Calculated properties

[rev-vdW-DF2] substitutional Ga at the Si site 4.2 Å below the Ru/Si-terminated CsCl-type RuSi(110) surface: height of Ga above the clean surface's top atoms = -4.22 Å, displacement of Ga from the lattice site = 0.01 Å, distance from Ga to the nearest Ru = 2.55 Å, distance from Ga to the nearest Si = 2.92 Å, Bader charge of Ga = 0.58 e, largest displacement of a host atom = 0.06 Å
[LDA] wurtzite Al0.67Sc0.33N with B on 12.5% of the cation sites, stress-free, one quasi-random Al26Sc16B6N48 cell, uniform polarization reversal through the layered hexagonal structure (remark: the same calculation in r2SCAN+rVV10 missed its lab check; real films switch at far lower fields): intrinsic coercive field from the path's steepest slope (forward) = 24.1 MV/cm, intrinsic coercive field from the path's steepest slope (backward) = 24.8 MV/cm
[PBE0-D3(BJ)//ωB97X-D3(BJ)] gas-phase negative ion formation via e⁻ + AsO₂Cl → AsO₂ + Cl⁻ (remark: not checked against measurements): thermochemical threshold energy at 0 K = -0.91 eV
[r2SCAN+rVV10] single Re atom on freestanding pristine monolayer PtSe₂ in the 1T phase (remark: not checked against measurements; may not be converged; a trap on the path costs more to leave): barrier to pass through the sheet from where it lands = 0.01 eV
[ωB97M-V//ωB97X-D3(BJ)] loss of H⁻ from gaseous RhH(PF₃)₃⁻ to give Rh(PF₃)₃ (remark: not checked against measurements): dissociation energy at 0 K = 4.35 eV
[a collision-limit estimate on r2SCAN-D4//PBE0-D3(BJ)] gas-phase reaction TaCl4(OSiH3) → TaCl4 + OSiH3 (remark: not checked against measurements): log10 of an upper bound on the high-pressure rate constant in s⁻¹ (200 °C) = -29.8, log10 of an upper bound on the high-pressure rate constant in s⁻¹ (300 °C) = -21.3, log10 of an upper bound on the high-pressure rate constant in s⁻¹ (400 °C) = -15.3
[HSE06 ΔSCF on r2SCAN+rVV10 geometries] fully H-covered 4H-SiC(0001) (one adatom on each surface Si site), O atom (in OH; bonded to H, and to Si of the surface; donating an H bond to O) of reacted O3 (split into OH (with H from the slab, on Si) and HO2 (with H from the slab, on Si)), adsorbate coverage of 1.02 per nm² (remark: not checked against measurements; other products may be lower): core-level O 1s binding-energy shift (relative to O bonded to O in gaseous O3) = -4.89 eV
[r²SCAN] La-Ta co-doped m-ZrO₂ (P21/c), 12.5 cat% La and 12.5 cat% Ta, unstressed, disorder represented by a single Zr₂₄La₄Ta₄O₆₄ quasirandom cell: mean static permittivity (at fixed strain) = 23.2, lowest principal static permittivity (at fixed strain) = 18.2, middle principal static permittivity (at fixed strain) = 24.5, highest principal static permittivity (at fixed strain) = 26.9
[scalar-relativistic Hartree-Fock] isolated neutral V–Kr diatomic system, collision: head-on, energy: CM frame, electronic state: lowest found (remark: not checked against measurements): distance of closest approach (at 1000 eV) = 0.559 Å, distance of closest approach (at 3000 eV) = 0.3875 Å
[binary-encounter-Bethe (BEB) theory on Hartree-Fock orbitals with an ωB97M-V threshold] gaseous SiCl2(NMe2), name: dichloro(dimethylamido)silicon (remark: not checked against measurements): total electron-impact ionization cross section at 50 eV = 15.4 Å², total electron-impact ionization cross section at 70 eV = 16.3 Å², total electron-impact ionization cross section at 100 eV = 15.8 Å², total electron-impact ionization cross section at 200 eV = 12.3 Å², total electron-impact ionization cross section at 500 eV = 7.14 Å², total electron-impact ionization cross section at 1000 eV = 4.30 Å²
[detailed balance with unit sticking on r2SCAN+rVV10//rev-vdW-DF2] WF₃_ads on tungsten (110) (remark: the same calculation in rev-vdW-DF2 missed its lab check on binding energies): log10 of the desorption rate constant in s⁻¹ (200 °C) = -40.6, log10 of the desorption rate constant in s⁻¹ (300 °C) = -30.4, log10 of the desorption rate constant in s⁻¹ (400 °C) = -23.2
[r2SCAN+rVV10] polar Pca2₁ phase of HfO₂ with 12.5 cat.% Te, unstressed, disorder represented by a single Hf₂₈Te₄O₆₄ quasirandom cell: mean Bader charge of Te = 2.48 e, mean Bader charge of Hf = 2.73 e, mean Bader charge of O = -1.35 e
[RPBE//rev-vdW-DF2] reaction NbI5(g) + 2 SiCl4(g) + 13/2 H2(g) → NbSi2(s) + 8 HCl(g) + 5 HI(g) (remark: this method missed its lab check, putting depositions too far uphill): electronic reaction energy = 6.96 eV, reaction free energy with each gas at 1 bar (200 °C) = 4.14 eV, reaction free energy with each gas at 1 bar (300 °C) = 3.57 eV, reaction free energy with each gas at 1 bar (400 °C) = 3.02 eV
[r2SCAN+rVV10] polar Pca2₁ phase of Hf₀.₅Zr₀.₅O₂ with 6.25 cat.% Ce, (001) film, equibiaxial strain -1%, one SQS realization, cell contents Hf₁₅Zr₁₅Ce₂O₆₄ (remark: not checked against measurements): calculated band gap (counting any defect levels) = 2.43 eV
[PBEsol ΔSCF on HSE06 geometries] amorphous ZrO₂ film on amorphous Al₂O₃, Zr atom (bonded to 6 O at 1.98 to 2.23 Å; 2.8 Å from the defect's centre; 1.1 Å into the amorphous ZrO2 from the interface) at interstitial H (charge +1; at the interface) in a stack (remark: atoms' shifts narrowly missed their lab check; one small model of the interface): core-level Zr 3d binding-energy shift (relative to the same atom without the defect) = 0.42 eV, initial-state part of the Zr 3d shift (relative to the same atom without the defect) = 0.40 eV, final-state (screening) part of the Zr 3d shift (relative to the same atom without the defect) = 0.02 eV
[LAK] Li₈Pb₃ (R3̄m), r2SCAN lattice parameters and atomic positions: product ρλ of resistivity and mean free path (constant mean free path, along a) = 19.3 ×10⁻¹⁶ Ω m², product ρλ of resistivity and mean free path (constant mean free path, along c) = 45.0 ×10⁻¹⁶ Ω m², product ρλ of resistivity and mean free path (constant mean free path, from the conductivity's mean over directions) = 23.9 ×10⁻¹⁶ Ω m²
[PBEsol + Kubo-Greenwood] dimolybdenum nitride (Mo₂N) (I4₁/amd), randomly placed Cl atoms on N sites, c = 12.0/100 per lattice site, or 36% relative to N sites only, static ions, directional average (remark: not checked against measurements; the perfect host distorts too; even the perfect host changes shape in PBEsol, so it may not keep this structure; the lattice partly rebuilt itself on relaxing; a cell changed shape, which a film might not allow; not fully relaxed): residual resistivity = 149 μΩ cm, residual resistivity per defect concentration = 12 μΩ cm per % of sites
[RPBE//r2SCAN+rVV10] bare a-HfO₂, reaction Hf(CF3COO)3* + CF3COOH(g) → Hf(CF3COO)4* + H* (on O) at a top Hf atom (originally bonded to 5 O), 1.19 nm² slab cell (remark: not checked against measurements; a state may be metastable; crowded by its periodic images; one patch of a glass that a learned potential made): reaction energy of the ligand's uptake = -0.76 eV
[r²SCAN] amorphous In-Ga-Zn-O (In:Ga:Zn = 3:1:2), In atom (bonded to 6 O; to 5 O without the defect; 3.91 Å from the defect) at interstitial H (charge -1; as H on metal; nearest metals Ga at 1.6 Å, In at 2.2 Å, Zn at 3.2 Å, Zn at 3.3 Å and Zn at 3.3 Å) (remark: such values missed their lab check, which had only other elements; a learned potential made the glass; usually not the lowest form at this charge): quadrupole coupling C_Q of ¹¹⁵In = -190 MHz, field-gradient asymmetry η = 0.50
[TASK on r2SCAN geometries] bulk SiGe (F-43m) in which 3.12% of the germanium sites are occupied by aluminum (impurity density 7.3×10²⁰ cm⁻³), atomically ordered alloy, neutral dopants on a regular lattice, r2SCAN cell of the dopant-free crystal, SOC off (remark: not checked against measurements): shift of the valence band edge on doping (aligned at the host's cores) = 0.108 eV, spectral weight kept by the valence band edge = 97 %, share of the valence band edge on Al = 2.0 %, shift of the conduction band edge on doping (aligned at the host's cores) = 0.049 eV, spectral weight kept by the conduction band edge = 99 %, share of the conduction band edge on Al = 0.7 %
[harmonic transition-state theory on optB88-vdW//rev-vdW-DF2] the reaction PF2* → PF* + F* on Si-terminated NiSi2(111) (remark: the same calculation in rev-vdW-DF2 missed its lab check on barriers): log10 of the forward rate constant in s⁻¹ (200 °C) = 5.1, log10 of the forward rate constant in s⁻¹ (300 °C) = 6.4, log10 of the forward rate constant in s⁻¹ (400 °C) = 7.3, log10 of the backward rate constant in s⁻¹ (300 °C, per site at unit coverages) = -1.4
[r²SCAN] single layer of SnS-type SnTe, in a form with no polar shift, on its own relaxed lattice (remark: not checked against measurements): energy relative to the polar form = 17.80 meV per 4-atom cell
[binary-encounter-Bethe (BEB) theory on Hartree-Fock orbitals with an ωB97M-V threshold] gaseous AlHF2, name: difluorohydridoaluminium (remark: not checked against measurements): total electron-impact ionization cross section at 15 eV = 0.150 Å², total electron-impact ionization cross section at 20 eV = 0.803 Å², total electron-impact ionization cross section at 30 eV = 2.33 Å², total electron-impact ionization cross section at 50 eV = 3.79 Å², total electron-impact ionization cross section at 70 eV = 4.33 Å², total electron-impact ionization cross section at 100 eV = 4.50 Å²
[r²SCAN] amorphous In-Ga-Zn oxide (In:Ga:Zn = 10:1:1), O atom (bonded to 4 In; to 3 In without the defect; 3.52 Å from the defect) at an O vacancy (charge 0; the missing O was bonded to 3 In; nearest metals In at 1.7 Å, In at 2.1 Å, In at 2.1 Å, In at 3.1 Å and In at 3.6 Å) (remark: not checked against measurements; a learned potential made the glass; with the core hole its sign may differ): initial-state O 1s binding-energy shift (relative to its element's mean in the defect-free film) = 0.14 eV, initial-state O 1s binding-energy shift (relative to the same atom without the defect) = 0.15 eV
[RPBE] SiH₄/RuAl(110) adsorption system with a bare substrate, coverage 1.00 per nm², reacted: split into SiH2 (on Ru) and 2 × H (on Ru), 2 Si-H bonds opened (remark: the same calculation in r2SCAN+rVV10 missed its lab check): reactive adsorption energy from the gas (negative if exothermic) = -2.26 eV
[ωB97M-V/SMD//B3LYP-D4] splitting of the Si–N linkage of Si(OH)₃-NHSiH₃ (a molecular model of silicon nitride) by a pair of HF molecules in aqueous media, explicit solvation by 3 extra waters, 1 molar etchant in preassociated form, associative channel (remark: this method missed its lab check): Gibbs energy of the reactant complex relative to the separated reactants (25 °C) = 20.7 kJ/mol, Gibbs energy of the first transition state relative to the separated reactants (Si-F forms and H transfer, 25 °C) = 32.3 kJ/mol, Gibbs energy of the intermediate relative to the separated reactants (adduct, 25 °C) = -9.5 kJ/mol, Gibbs energy of the second transition state relative to the separated reactants (Si-N breaks, 25 °C) = -2.5 kJ/mol, Gibbs energy of the product complex relative to the separated reactants (25 °C) = -58.9 kJ/mol
[rev-vdW-DF2//r2SCAN+rVV10] GaN(0001) surface with spectator H adatoms away from the reaction site, reaction H2(g) + C2H5* → H* + C2H6(g) (exchange with a surface group; the molecule's H atom bonds to the surface group's C atom, and the rest of the molecule stays on the surface) at a surface Ga atom, fractional H surface coverage 0.75, Ga-H at a neighbouring site, slab supercell with 1.05 nm² surface area per side (remark: not checked against measurements): activation barrier (from the adsorbed state) = 1.00 eV, transition-state energy (relative to the separated reactants) = 0.83 eV, reverse barrier (from the adsorbed products) = 1.28 eV, overall barrier (largest rise from any state to a later one, desorption included) = 1.00 eV
[r2SCAN+rVV10] clean Si(001)-2×1, reaction PH3(g) → PH2* + H* (dissociative adsorption) at neighbouring atoms of two dimers in one row (bare Ge and bare Ge), 2.36 nm² cell (remark: not checked against measurements; the adsorbed state is at another site): adsorption energy before reaction (negative if bound) = -1.29 eV
[PBEsol ΔSCF on r2SCAN+rVV10 geometries] Si(100)-(2×1), with one NH2 and one H on each dimer, and every NH2 on the same side of the row, Cl atom (in ClMoO2; bonded to Mo) of the adsorbed product of the step N-H* + MoO2Cl2 → N-MoO2Cl* + HCl, coverage 0.85 per nm² (remark: not checked against measurements; the product may have lower forms; less sure, as electrons probably drifted into a level that the hole pulls down): core-level Cl 2p3/2 binding-energy shift (relative to Cl bonded to Mo in gaseous MoO2Cl2) = -2.95 eV
[ωB97M-V/C-PCM//B3LYP-D4] aqueous reaction of water with the SiCN model cluster Si(NH₂)₃-NHSi(CH₃)₃ that breaks the Si–N bond, 3 additional explicit water molecules, pure water, associative mechanism (remark: this method missed its lab check): Gibbs energy of the reactant complex relative to the separated reactants (25 °C) = 21.6 kJ/mol, Gibbs energy of the first transition state relative to the separated reactants (Si-O forms, 25 °C) = 86.4 kJ/mol, Gibbs energy of the first intermediate relative to the separated reactants (adduct, 25 °C) = 9.2 kJ/mol, Gibbs energy of the second transition state relative to the separated reactants (H transfer, 25 °C) = 44.8 kJ/mol, Gibbs energy of the second intermediate relative to the separated reactants (adduct, 25 °C) = 41.6 kJ/mol, Gibbs energy of the third transition state relative to the separated reactants (H transfer, 25 °C) = 39.6 kJ/mol
[RPBE//rev-vdW-DF2] OH-covered Cu(111), slab cell with a surface area of 0.9 nm² (remark: at best metastable in rev-vdW-DF2): mean formation energy per adsorbate (11.1 per nm², against H2O(g) and H2(g)) = 0.59 eV
[DD-PBE0] N on O's site in amorphous InGaZnO4 of low density (4.75 g/cm³), at an O site originally bonded to Ga at 1.83 Å, Zn at 2.00 Å, In at 2.06 Å (remark: a learned potential made the glass; not checked against measurements, and a related check on crystals missed; a single hole may be bound too weakly; one site in one model): transition level below conduction band (+1/0) = 2.10 eV, transition level below conduction band (0/-1) = 1.05 eV, transition level above valence band (+1/0) = 2.13 eV, transition level above valence band (0/-1) = 3.18 eV